First-principles data

- amorphous SiO2 with 4.1 OH per nm², reaction Mo(CO)6 → Mo(CO)5* + CO at a full inhibitor layer of trimethoxy(propyl)silane (bound by Si(nPr)(OMe)3 + H* → SiC5H13O2* + CH4O; 2.8 per nm²), 1.45 nm² cell, gas at 10 Pa: transition-state theory on HSE06-D3(BJ)//r²SCAN+rVV10 (remark: not checked against measurements; from a constrained structure, not a true saddle; one patch of a glass that a learned potential made; the slab has a lower form; with estimated vibrations) decadic logarithm of the rate coefficient in s⁻¹ for reaction out of the adsorbed state at 250 °C -27.1
- LaSi2 (I41/amd), V_La: r²SCAN + dilute-defect thermodynamics (remark: not checked against measurements) effective defect formation energy in the stoichiometric compound at low temperature 0.78 eV
- the gas-phase reaction WO2(NH2)2 → WO2(NH2) + NH2: ωB97M-V//PBE0-D3(BJ) (remark: not checked against measurements) bond-breaking enthalpy at 298 K 412.6 kJ/mol, Δ_rG (298 K, 1 bar) 362 kJ/mol, Δ_rG (500 K, 1 bar) 328 kJ/mol, Δ_rG (700 K, 1 bar) 295 kJ/mol
- aqueous-phase reaction of HF2⁻ with Si(SiH3)2(OH)-SiH3 (Si cluster model) that breaks the Si-Si bond, 6 extra explicit H2O, [etchant] = 1 M, associative pathway: LC-ωPBE-D3(BJ)/SMD//B3LYP-D4 (remark: this method missed its lab check; the change with temperature is unreliable) log₁₀(k_TST/s⁻¹) per bond (80 °C, [etchant] = 1 M) -3.5
- AsGaIn≡As• near Al2O3 on As-terminated In0.5Ga0.5As(001), 1.4 Å into the In0.5Ga0.5As from interface 2, the lower As-terminated (001) face of In0.5Ga0.5As against Al2O3, total charge 0, reaction: As• + H2 → As-H + H: RPBE (remark: one path at one site in one model; the released atom ends up bonded, not free; not checked against measurements) reaction energy for infinitely separated reactants and products 1.93 eV
- the reactant complex of the gas-phase ligand exchange RuF5 + BH3 → RuHF4 + BH2F, quartet: PW6B95-D3(BJ)//ωB97X-D3(BJ) (remark: not checked against measurements) ΔH_298 with respect to the isolated reactants -75.9 kJ/mol
- Ni5Sb2 (C2/m), relaxed using the r2SCAN functional, b the shortest axis and a the longest: LAK + Boltzmann transport with a constant relaxation time (remark: the same calculation in r2SCAN missed its lab check on Hall coefficients for a constant mean free path; the mean Hall coefficient's sign depends on the scattering that is assumed) ordinary ⟨R_H⟩ (295 K, B → 0, orientation average) 0.424 ×10⁻¹⁰ m³/C
- reaction Al(CH3)2(Cp)* → Al(CH3)2* + (Cp)* on Al-terminated γ-TiAl(110): optB88-vdW//rev-vdW-DF2 (remark: the same calculation in rev-vdW-DF2 missed its lab check; only an estimate, as no saddle converged; further bonds break past the saddle) forward activation barrier from the adsorbed reactant 0.37 eV, transition-state energy referenced to the vapor-phase reactant -0.73 eV